Computed values

When the splitting of a free ZrF3(OH) molecule into neutral ZrF2(OH) and F fragments is calculated with r2SCAN-D4//ωB97X-D3(BJ) (remark: not checked against measurements), the bond dissociation energy at 0 K is 6.70 eV.